First-principles data

Formula & System & Method & Remark & Isotropic ¹⁷⁷Hf hyperfine coupling a [MHz] & Axial ¹⁷⁷Hf hyperfine coupling b (A∥ = a + 2b) [MHz] \\
\hline
monoclinic HfO$_{2}$ & interstitial Ni atom, charge -1, spin 1/2, about C1 symmetry, nucleus: Hf with 7 O at 2.10 to 2.29 Å and 1 Ni at 2.61 Å, 2.61 Å from the atom with the most spin & r2SCAN on HSE06 geometries & hardly checked against measurements for such a metal; this charge is never the stable one; the orbital term is left out, and may be large; the isotropic part lacks core polarization & -8.21 & 0.14 \\